Computed values

Formula	System	Theory	Remark	Result
gaseous BHMeCl⁻	doublet, anion of: chloro(methyl)borane	ωB97X-D3(BJ)	the ion is at best metastable	B–H distance (center to ligand) 1.211 Å; boron–carbon distance 1.602 Å; boron–chlorine distance 1.902 Å; angle C-B-Cl 112 °; angle C-B-H 120 °; angle Cl-B-H 111 °
intermediate (INT) between the reactants WO₂Cl₂ + BH₃ and the addition product WH(O)(BH₂O)Cl₂ in the gas phase	singlet, with both the old and the new bonds	ωB97X-D3(BJ)	-	r(B–H) of the scissile bond 1.39 Å; Mayer bond order of the B–H bond broken in the reaction 0.42; separation of the tungsten and hydrogen atoms between which the reaction forms a bond 1.84 Å; W-H Mayer bond order (bond formed by the reaction) 0.52; separation of the boron and oxygen atoms between which the reaction forms a bond 1.49 Å; B-O Mayer bond order (bond formed by the reaction) 0.77
gaseous BH3	-	PBE0-D3(BJ)	-	B-H bond length (central atom to ligand) 1.193 Å; q$_{IAO}$ of the central B -0.08 e; q(B) of the central atom from Bader analysis 1.89 e
gaseous BH2(NHtBu)	name: (tert-butylamino)borane	ωB97X-D3(BJ)	-	B–H distance (center to ligand) 1.198 Å; boron–nitrogen distance 1.388 Å; H–B–H angle 121 °; narrowest H–B–N angle 117 °; largest H–B–N bond angle 122 °
gaseous BH(NEt2)⁻	singlet, anion of: (diethylamido)hydridoboron	ωB97X-D3(BJ)	the ion is at best metastable	B–H distance (center to ligand) 1.249 Å; boron–nitrogen distance 1.438 Å; angle H-B-N 106 °
gaseous BHMe2	name: dimethylborane	ωB97X-D3(BJ)	-	B–H distance (center to ligand) 1.204 Å; B–C distance (center to ligand) 1.566 Å; C–B–C angle 123 °; angle C-B-H 119 °
gas-phase addition Ta((CH3)3CN)(N(CH3)2)3 + BH3 → TaH(BH2NC(CH3)3)(N(CH3)2)3	-	ωB97X-D3(BJ)	-	B–H distance in the product (broken bond) 3.21 Å; Mayer bond order of the broken B-H bond in the product 0.00; Ta-H distance in the product (new bond) 1.77 Å; Mayer bond order of the product's new tantalum–hydrogen bond 0.99; B-N distance in the product (new bond) 1.37 Å; Mayer bond order of the product's new boron–nitrogen bond 1.39
gaseous [BH2(SMe)]2	-	PBE0-D3(BJ)	-	B-H bond length (central atom to ligand) 1.200 Å; shortest B-S distance, centre to ligand 1.943 Å; d$_{max}$(B-S), center to ligand 1.958 Å; q$_{IAO}$ of the central B -0.40 e; q(B) of the central atom from Bader analysis 1.73 e; spacing between the two central atoms 2.563 Å